Formula & Space group & System & Theory & Remark & Result \\
\hline
NiAl$_{2}$ & - & thin (100)-oriented layer, about 8 Å thick ({100} on the underlying tetragonal axes), with Ga for the outermost Al & HSE06 & doubtful & N(E) within ~0.2 eV of E$_{F}$ 0.216 states/eV per atom \\
tetragonal RuCuAl$_{3}$ (110) & I4mm, no. 107 & 4.4 Å film & LDA & - & work function φ 4.62 eV \\
orthorhombic ordered GeSe$_{0.5}$Te$_{0.5}$ & Pmc2$_{1}$, no. 26 & nanosheet, 1 layer & HSE06 & - & ionization energy 4.47 eV \\
WSTe & P63mc & sheet, 4 layers & optB88-vdW & doubtful & work function φ 3.20 eV \\
hexagonal Hf$_{2}$S & P6$_{3}$/mmc, no. 194 & - & optPBE-vdW & - & N(E) within ~0.4 eV of E$_{F}$ 0.469 states/eV per atom \\
tetragonal Sr$_{2}$Pt$_{4}$Zn$_{3}$Al & P$\bar{4}$m2, no. 115 & $\mathrm{Vac_{Zn}}^{0}$ (4-fold site), 40-atom cell & r2SCAN & - & N(E) within ~0.4 eV of E$_{F}$ 0.317 states/eV per atom \\
1T-TiSe2 & P-3m1 & Ge substituting for Ti, 1 in 9 & HSE06 & doubtful: it includes the strain energy of another functional's geometry & ΔE$_{sub}$ 3.91 eV \\
tetragonal BaFe$_{2}$Se$_{4}$ (100) & I4/m, no. 87 & 11.5 Å film & r2SCAN & - & N(E) within ~0.2 eV of E$_{F}$ 0.347 states/eV per atom; spin polarization around the Fermi energy 74.10 %; max. atomic spin moment m$_{s}$ 3.013 μB \\